compound, method, remark, E_a from the adsorbed reactant [eV]
the reaction CH2C(O)CHC(C)O* → CHC(O)CHC(C)O* + H* on Rh(211), optB88-vdW//rev-vdW-DF2, the same calculation in rev-vdW-DF2 missed its lab check, 0.99